DFT results

CoTi3Cu4 [P4mm] (shear strain of +5.4% between the [110] and [001] directions) was studied in DFT (r2SCAN), where its reflectance R at λ = 589 nm equals 61.61 %, its real refractive index (589 nm) equals 2.669, its extinction coefficient at 589 nm equals 3.788, its real refractive index (193 nm) equals 1.033 and its extinction coefficient at 193 nm equals 1.944.
Ga4N3P [Cm] was studied in DFT (r2SCAN), where its reflectance R at λ = 589 nm equals 21.90 %, its real refractive index (589 nm) equals 2.750, its real refractive index (193 nm) equals 2.751 and its extinction coefficient at 193 nm equals 1.707.
Within DFT (r2SCAN), Rb2MoF6 [P-3m1] (at the lattice parameters of Cs2MoF6) is found to have a reflectance R at λ = 589 nm of 4.450 %, a real refractive index (589 nm) of 1.535 and an extinction coefficient at 589 nm of 0.000.
AlB2-type NbB2 [P6/mmm] was studied in DFT (LDA), where its reflectance R at λ = 589 nm equals 71.70 %, its real refractive index (589 nm) equals 2.088, its extinction coefficient at 589 nm equals 4.470, its real refractive index (193 nm) equals 2.480 and its extinction coefficient at 193 nm equals 2.159.
Hf2Pt3Si4 [P-3m1] was studied in DFT (PBEsol), where its reflectance R at λ = 589 nm equals 47.03 %, its real refractive index (589 nm) equals 3.802 and its extinction coefficient at 193 nm equals 2.192.
Within DFT (r2SCAN), K2CuAuF6 [I4/mmm] (remark: doubtful: the result may have an error that comes from the set-up or the analysis) is found to have a reflectance R at λ = 589 nm of 23.00 %.
SrCu3O4 [Pm-3n] was studied in DFT (PBEsol), where its reflectance R at λ = 589 nm equals 22.68 %, its real refractive index (589 nm) equals 1.878, its extinction coefficient at 589 nm equals 1.197, its real refractive index (193 nm) equals 1.340 and its extinction coefficient at 193 nm equals 1.040.
alpha-Ta2C was studied in DFT (r2SCAN) (remark: doubtful: two programs disagree under PBEsol), where its reflectance R at λ = 589 nm equals 51.68 %, its extinction coefficient at 589 nm equals 2.944 and its extinction coefficient at 193 nm equals 2.212.
Within DFT (PBEsol), W3AgO8 [C2/m] (on the lattice of Cr3AgO8) is found to have a reflectance R at λ = 589 nm of 41.01 %, a real refractive index (589 nm) of 0.871, an extinction coefficient at 589 nm of 1.551, a real refractive index (193 nm) of 2.012 and an extinction coefficient at 193 nm of 1.060.
CaMg2Ag4 [I4/mmm] (at the lattice parameters of BaMg2Ag4) was studied in DFT (r2SCAN), where its reflectance R at λ = 589 nm equals 81.08 %, its real refractive index (589 nm) equals 0.913, its extinction coefficient at 589 nm equals 3.957, its real refractive index (193 nm) equals 0.722 and its extinction coefficient at 193 nm equals 1.255.
UIr2Si2 [P4/nmm] was studied in DFT (r2SCAN) (remark: not the ground state; doubtful: the cell isn't fully relaxed), where its reflectance R at λ = 589 nm equals 47.27 %, its real refractive index (589 nm) equals 3.159, its extinction coefficient at 589 nm equals 2.582, its real refractive index (193 nm) equals 2.148 and its extinction coefficient at 193 nm equals 2.013.
Within DFT (r2SCAN), PtNi3SiGe [P-6m2] is found to have a reflectance R at λ = 589 nm of 47.47 %, a real refractive index (589 nm) of 2.738 and a real refractive index (193 nm) of 2.058.
Within DFT (PBEsol), ordered Ga1.5Al1.5N2P [P3m1] is found to have a reflectance R at λ = 589 nm of 22.80 %, a real refractive index (589 nm) of 2.825, an extinction coefficient at 589 nm of 0.086, a real refractive index (193 nm) of 2.207 and an extinction coefficient at 193 nm of 2.060.
high-pressure clinoenstatite (MgSiO3) (+2% biaxial strain parallel to (100)) was studied in hybrid DFT (HSE06), where its reflectance R at λ = 589 nm equals 5.465 %, its real refractive index (589 nm) equals 1.610, its extinction coefficient at 589 nm equals 0.000, its real refractive index (193 nm) equals 1.767 and its extinction coefficient at 193 nm equals 0.000. In the lab, unstrained MgSiO3 (clinoenstatite) shows a refractive index of 1.654 (at 589 nm, single listed index).
NbWAu8 [P4/m] (at the lattice parameters of NbWPd8) was studied in DFT (r2SCAN), where its reflectance R at λ = 589 nm equals 47.03 %, its real refractive index (589 nm) equals 3.501, its extinction coefficient at 589 nm equals 2.486, its real refractive index (193 nm) equals 1.400 and its extinction coefficient at 193 nm equals 2.091.
Ti4NiRh [P4/mmm] was studied in DFT (PBEsol), where its reflectance R at λ = 589 nm equals 64.17 %, its real refractive index (589 nm) equals 3.328, its extinction coefficient at 589 nm equals 4.292, its real refractive index (193 nm) equals 0.871 and its extinction coefficient at 193 nm equals 2.384.
YAu4Li2 [I4/mmm] was studied in DFT (PBEsol), where its reflectance R at λ = 589 nm equals 56.08 %, its real refractive index (589 nm) equals 2.445, its extinction coefficient at 589 nm equals 3.225, its real refractive index (193 nm) equals 0.936 and its extinction coefficient at 193 nm equals 1.752.
CuAu-type CuInS2 (+0.8% biaxial strain parallel to (001)) was studied in DFT (PBEsol), where its reflectance R at λ = 589 nm equals 25.90 %, its real refractive index (589 nm) equals 2.807, its extinction coefficient at 589 nm equals 0.811, its real refractive index (193 nm) equals 1.810 and its extinction coefficient at 193 nm equals 1.759. In experiments on unstrained CuInS2 (chalcopyrite, I-42d), the refractive index is 2.6.
FeV2Si2 [P4/mbm] was studied in DFT (PBEsol) (remark: doubtful: two programs disagree under PBEsol), where its reflectance R at λ = 589 nm equals 54.12 % and its extinction coefficient at 589 nm equals 3.191.
CdO [P63/mmc] was studied in DFT (r2SCAN), where its reflectance R at λ = 589 nm equals 18.27 %, its real refractive index (589 nm) equals 2.361, its extinction coefficient at 589 nm equals 0.510, its real refractive index (193 nm) equals 1.994 and its extinction coefficient at 193 nm equals 0.633. When CdO (Fm-3m) is measured, the refractive index is 2.37 (at 589 nm).
Within DFT (PBEsol), In3GaAs3Bi [Cm] is found to have a reflectance R at λ = 589 nm of 39.49 %, a real refractive index (589 nm) of 3.696, an extinction coefficient at 589 nm of 1.544, a real refractive index (193 nm) of 0.896 and an extinction coefficient at 193 nm of 2.168.
HfZr2GeO8 [I4/mmm] was studied in evGW0@r2SCAN, where its reflectance R at λ = 589 nm equals 17.65 %, its real refractive index (589 nm) equals 2.447, its extinction coefficient at 589 nm equals 0.056, its real refractive index (193 nm) equals 2.687 and its extinction coefficient at 193 nm equals 0.649.
Within r2SCAN+D3(BJ), PtNO2F6 [Cmmm] (P = 4 GPa) is found to have a reflectance R at λ = 589 nm of 14.56 %, a real refractive index (589 nm) of 2.130, an extinction coefficient at 589 nm of 0.418, a real refractive index (193 nm) of 2.248 and an extinction coefficient at 193 nm of 0.736.
Within DFT (r2SCAN), TiWNiAl5 [P2] is found to have a reflectance R at λ = 589 nm of 47.40 %, a real refractive index (589 nm) of 3.511, an extinction coefficient at 589 nm of 2.520, a real refractive index (193 nm) of 1.791 and an extinction coefficient at 193 nm of 2.901.